Simulation summary

| crystal | system | functional | remark | quadrupole coupling C_Q of ¹⁷O [MHz] |
|---|---|---|---|---|
| melt-quenched amorphous InGaZnO4 (quench rate 3 K/ps) | O atom (bonded to 2 In, 1 Ga and 1 Zn; 3.00 Å from the defect) at interstitial H (charge -1; as a hydroxyl; nearest metals Ga at 2.4 Å, Ga at 2.4 Å, In at 2.6 Å, In at 2.7 Å and In at 2.9 Å) | LAK on r2SCAN geometries | such values missed their lab check; a learned potential made the glass; metals trap two of the electrons, and in HSE06 such forms are almost never as stable as charge +1 | 3.06 |